First-principles data

* Na6SeS5 (space group P31m): G₀W₀@r²SCAN theoretical excess of the least direct gap over the band gap by G0W0, before the exciton 0.92 eV
* Na2Ba2(O2)3 (space group C2/m): G₀W₀@r²SCAN theoretical excess of the least direct gap over the band gap by G0W0, before the exciton 0.00 eV
* double perovskite Ba2ScNbO6: G₀W₀@r²SCAN theoretical excess of the least direct gap over the band gap by G0W0, before the exciton 0.00 eV
* BiMgSbO6 (space group P42nm): G₀W₀@r²SCAN theoretical excess of the least direct gap over the band gap by G0W0, before the exciton 0.00 eV